Calculated properties

Task: estimate the RPBE//r2SCAN+rVV10 result for the etch step (*N)2(*NH)SiBr + HF(g) → (*N)2SiBrF···*NH2 (HF adding across the Si-N back bond (to *NH)) on β-Si3N4(0001) with 6.0 NH2 and 6.0 NH per nm² (1.50 nm² cell) (remark: r2SCAN+rVV10 missed its lab check on barriers; a higher saddle may lie on the way).
Answer: forward barrier from the adsorbed state 1.84 eV

Task: estimate the ωB97M-V//r2SCAN+rVV10 result for the reaction PH3(g) → PH2* + H* (dissociative adsorption; PH2 goes to the Ga atom and H to the As atom) at two bonded surface atoms (bare Ga and bare As) on clean GaAs(110), strained by −3.0% in its plane (1.27 nm² cell) (remark: r2SCAN+rVV10 missed its lab check on barriers).
Answer: E_a (relative to the adsorbed state) 1.79 eV, TS energy vs. separated reactants 1.03 eV and reverse barrier height E_b,rev 1.47 eV

Q: What does ωB97M-V//r2SCAN+rVV10 give for the reaction O-H* + ZrCp(NMe2)3 → O-Zr(C5H5)(NMe2)2* + HNMe2 (first ligand exchange) on OH-terminated β-Ga2O3(010) with 5.8 terminal OH/nm² plus 5.8 bridging OH/nm² (1.37 nm² cell) (remark: r2SCAN+rVV10 missed its lab check on barriers; a barrierless path may exist; a lower path may exist)?
A: The E_a (relative to the adsorbed state) is 0.31 eV, the TS energy vs. separated reactants is -0.96 eV and the E_b,rev referenced to the adsorbed products is 0.81 eV.

Task: estimate the RPBE//r2SCAN+rVV10 result for the reaction O-AlMe(OiPr)* + H2O → O-Al(OH)(OiPr)* + CH4 (co-reactant's ligand exchange; following O-H* + AlMe2(OiPr) → O-AlMe(OiPr)* + CH4; the grafted Al is bonded to one O and one OH of the surface) on hydroxylated monoclinic HfO2(-111) with 2.3 terminal and 2.3 bridging OH/nm² (1.31 nm² cell) (remark: r2SCAN+rVV10 missed its lab check on barriers; a higher saddle may lie on the way; the barrier may be largely the molecule's release from another site).
Answer: E_a (relative to the adsorbed state) 1.87 eV, TS energy vs. separated reactants 1.18 eV and E_b,rev referenced to the adsorbed products 2.18 eV

Task: estimate the HSE06-D3(BJ)//r2SCAN+rVV10 with a CCSD(T) cluster correction result for the reaction O-AlMeCl* + H2O2 → O-AlCl(OOH)* + CH4 (co-reactant's ligand exchange; following O-H* + AlMe2Cl → O-AlMeCl* + CH4; the grafted Al is bonded to one O and one OH of the surface) on low-cristobalite SiO2(101) carrying 4.9 single (Q³) SiOH groups per 100 Å² (1.63 nm² cell) (remark: r2SCAN+rVV10 missed its lab check on barriers).
Answer: forward barrier from the adsorbed state 1.27 eV, energy of the transition state with respect to the infinitely separated reactants 0.45 eV and reverse activation barrier E_a,r with respect to the adsorbed products 2.18 eV

Q: What does RPBE//r2SCAN+rVV10 give for the etch step (*Ge)GeF3 → *GeF + GeF2(g) (GeF2 leaving; once the site has reacted with 2 HF) on Ge(111) with a monolayer of H (one on each outermost Ge atom) (1.25 nm² cell) (remark: r2SCAN+rVV10 missed its lab check on barriers)?
A: The forward barrier height ΔE‡ is 0.72 eV and the ΔE_overall (maximum of later-state minus earlier-state energy, incl. desorption) is 0.72 eV.

Task: estimate the r2SCAN+rVV10 result for the etch step *Al + *OH + HCl(g) → *Al-Cl + H2O(g) (HCl turning OH into H2O) on hydroxylated α-Al2O3(0001) (5.1 nm⁻² terminal OH, 5.1 nm⁻² bridging OH) (1.37 nm² cell) (remark: not checked against measurements; a barrierless path may exist; a higher saddle may lie on the way; the saddle covers only a later part of the step).
Answer: forward barrier from the starting geometry of the path 0.05 eV, E_TS (relative to separated reactants) -0.75 eV and ΔE_overall (maximum of later-state minus earlier-state energy, incl. desorption) 0.87 eV

Q: What does RPBE//r2SCAN+rVV10 give for the reaction MoO2Cl* → MoO2* + Cl* (further dissociation; following MoO2Cl2 → MoO2Cl* + Cl*; the grafted Mo is bonded to three Pt of the surface) on bare Pt(111) (1.07 nm² cell) (remark: not checked against measurements; its electronic state is in doubt)?
A: The forward barrier, highest climb from a minimum to a saddle point is 0.73 eV and the E_rev‡, largest minimum-to-saddle rise is 0.06 eV.

Task: estimate the r2SCAN+rVV10 result for the ligand transfer F* + SiBr4 → Br* + SiFBr3, which hands Br to a top Hf atom (originally bonded to 6 F) on HfF4(100) (1.52 nm² cell) (remark: this method missed its lab check on barriers).
Answer: activation energy E_a, referenced to the adsorbed state 0.79 eV, E_TS relative to the separated reactants 0.17 eV and reverse barrier height referenced to the adsorbed products 0.93 eV

Task: estimate the r2SCAN+rVV10 result for the etch step (*Ge)SiH3 + *Ge-H → *Ge + *Ge + SiH4(g) (SiH4 leaving, with a neighbour's H; once the site has reacted with 2 H2) on Si0.5Ge0.5(100)(2×1) with two H per dimer (one on each atom) (at the Si that starts bonded to H at 1.48, H at 1.48, H at 1.49 and Ge at 2.39 Å, whose 2.39 Å bond breaks, 1.22 nm² cell) (remark: this method missed its lab check on barriers; one random arrangement of the alloy).
Answer: forward barrier height ΔE‡ 1.53 eV

Task: estimate the r2SCAN+rVV10 result for the reaction PH3(g) → PH2* + H* (dissociative adsorption) at two neighbouring top atoms (bare Si and bare Si) on otherwise H-passivated 4H-SiC(0001) (0.98 nm² cell) (remark: this method missed its lab check on barriers; a spin crossing wasn't calculated).
Answer: E_a (relative to the adsorbed state) 0.08 eV and reverse barrier height E_b,rev 2.31 eV

Task: estimate the PBE0-D3(BJ) on r2SCAN+rVV10 geometries result for the reaction Se-Se + CH3OH → Se-OCH3 + H-Se of one molecule with one Se-Se bond in amorphous GeSe2 network (at one 2.34 Å bond picked as typical, with the attacked Se bonded to 1 Se and 1 Ge, and the leaving Se to 1 Se and 1 Ge at an angle of 98° to the bond) (remark: barely checked against measurements; a learned potential made the glass; other bonds change too; probably about 0.2 eV too low, to judge by coupled cluster on molecules).
Answer: reaction barrier measured from the molecule's most stable state beside the bond 2.39 eV

Q: What does ωB97M-V//r2SCAN+rVV10 give for the reaction CH3* + H* → CH4(g) (recombinative desorption) at the two atoms of one dimer (C-CH3 and C-H) on otherwise H-covered 2×1 surface of diamond(001) (1.01 nm² cell) (remark: r2SCAN+rVV10 missed its lab check on barriers; a higher saddle may lie on the way; the saddle covers only part of the step)?
A: The E_act is 4.53 eV and the E_b,rev referenced to the adsorbed products is 1.52 eV.

Q: What does rev-vdW-DF2//r2SCAN+rVV10 give for the reaction N-AlMeCl* + H → N-AlMe* + HCl (ligand's removal by a hydrogen atom; following N-H* + AlMe2Cl → N-AlMeCl* + CH4; the grafted Al is bonded to one N and one NH2 of the surface) on (10-10) surface of AlN with one NH2 group on each outermost aluminum atom and one hydrogen atom on each outermost nitrogen atom (0.93 nm² cell) (remark: not checked against measurements; a lower path may exist; no saddle was found)?
A: The forward barrier from the adsorbed state is 0.83 eV.

Q: What does rev-vdW-DF2 on r2SCAN+rVV10 geometries give for the reaction Si-Si + HBr → Si-Br + H-Si of one molecule with one Si-Si bond in a-Si:H supercell of composition H12Si108 (hydrogen atomic fraction 10%) (at the bond with the lowest transition state found) (remark: barely checked against measurements; a learned potential made the glass; probably about 0.2 eV too low, to judge by coupled cluster on molecules; the molecule may have easier ways to react; the attacked bond doesn't fully break)?
A: The reaction barrier measured from the molecule's most stable state beside the bond is 0.23 eV.

Task: estimate the r2SCAN on r2SCAN+rVV10 geometries result for the reaction W-O + HCl → W-Cl + H-O of one molecule with one W-O bond in amorphous WO3 network (at the bond with the lowest transition state found) (remark: barely checked against measurements; a learned potential made the glass; its cells are open ones, with large voids; probably about 0.2 eV too low, to judge by coupled cluster on molecules; the search is unsure in glasses with a metal; the molecule may have easier ways to react; the attacked bond doesn't fully break).
Answer: reaction barrier measured from the molecule's most stable state beside the bond 0.24 eV

Q: What does RPBE//r2SCAN+rVV10 give for the etch step *OH + *OH → *O + H2O(g) (H2O forming from OH and a neighbouring OH; once the site has reacted with 2 HCl) on rutile-structured GeO2 (110) surface without adsorbates (1.07 nm² cell) (remark: not checked against measurements; sensitive to the slab's thickness; the initial surface may have a lower form)?
A: The forward barrier height ΔE‡ is 1.94 eV and the reverse activation barrier with respect to the adsorbed final state is 0.81 eV.

Q: What does rev-vdW-DF2//r2SCAN+rVV10 give for the ligand transfer F* + Si(CH3)4 → CH3* + SiF(CH3)3, which hands CH3 to a top In atom (originally bonded to 3 O and 3 F) on fluorinated (111)-oriented slab of bixbyite In2O3 with 3.4 × 10¹⁴ fluorine atoms per cm² (1.78 nm² cell) (remark: r2SCAN+rVV10 missed its lab check on barriers; the reagent may bind far more strongly at the surface's O)?
A: The activation energy E_a, referenced to the adsorbed state is 1.57 eV and the max_(i<j) (E_j − E_i) along the reaction path, including desorption is 1.57 eV.

Q: What does HSE06-D3(BJ)//r2SCAN+rVV10 give for the reaction O-H* + MoO2Cl2 → O-MoO2Cl* + HCl (first ligand exchange) on hydroxylated MgO(111) (bridging OH coverage 13.1 nm⁻²) (0.91 nm² cell) (remark: r2SCAN+rVV10 missed its lab check on barriers)?
A: The forward barrier, highest climb from a minimum to a saddle point is 0.29 eV.

Task: estimate the HSE06-D3(BJ)//r2SCAN+rVV10 result for the etch step (*Si)3Si(OCH3) + H2O(g) → (*Si)2Si(OCH3)(OH) + *SiH (H2O breaking the Si-Si back bond) on Si(111), with one H on each top Si atom (1.15 nm² cell) (remark: r2SCAN+rVV10 missed its lab check on barriers).
Answer: forward barrier from the adsorbed state 2.02 eV, E_TS (relative to separated reactants) 1.75 eV and back-reaction barrier 1.66 eV

Q: What does HSE06-D3(BJ)//r2SCAN+rVV10 give for the reaction Ga(CH3)3(g) → Ga(CH3)2* + CH3* (dissociative adsorption; Ga(CH3)2 goes to the N atom and CH3 to the In atom) at two bonded surface atoms (bare In and bare N) on adsorbate-free InN(11-20) (1.40 nm² cell) (remark: r2SCAN+rVV10 missed its lab check on barriers; a barrierless path may exist)?
A: The E_a (relative to the adsorbed state) is 0.14 eV, the TS energy vs. separated reactants is -1.93 eV and the reverse barrier height E_b,rev is 0.43 eV.

Q: What does PBE0-D3(BJ) on r2SCAN+rVV10 geometries give for the reaction Mg-O + NH3 → Mg-NH2 + H-O of one molecule with one Mg-O bond in amorphous MgSiO3 network (at one 2.09 Å bond picked as typical, with the attacked Mg bonded to 5 O, and the leaving O to 1 Si and 3 Mg at angles of 91°, 95° and 104° to the bond) (remark: barely checked against measurements; a learned potential made the glass; other bonds change too; probably about 0.2 eV too low, to judge by coupled cluster on molecules; the search is unsure in glasses with a metal; includes the molecule's move from another atom, where it may react more easily; a higher saddle may lie on the way)?
A: The reaction barrier measured from the molecule's most stable state beside the bond is 0.55 eV.

Task: estimate the HSE06-D3(BJ)//r2SCAN+rVV10 result for the reaction H2S(g) → SH* + H* (dissociative adsorption; SH goes to the In atom and H to the As atom) at a threefold atom at the trench's edge and the dimer atom that it bears (bare In and bare As) on clean InAs(001)-(2×4)β2 (2.96 nm² cell) (remark: r2SCAN+rVV10 missed its lab check on barriers).
Answer: E_a (relative to the adsorbed state) 0.75 eV, TS energy vs. separated reactants 0.00 eV and reverse barrier height E_b,rev 1.02 eV

Task: estimate the HSE06-D3(BJ)//r2SCAN+rVV10 result for the reaction O-H* + WF6 → O-WF5* + HF (first ligand exchange) on hydroxylated (111) surface of bixbyite-type Y2O3, bearing 3.1 bridging OH groups per square nanometre (1.94 nm² cell) (remark: r2SCAN+rVV10 missed its lab check on barriers; a higher saddle may lie on the way; a more strongly bound state lies off this path; other bonds change too).
Answer: E_a (relative to the adsorbed state) 1.60 eV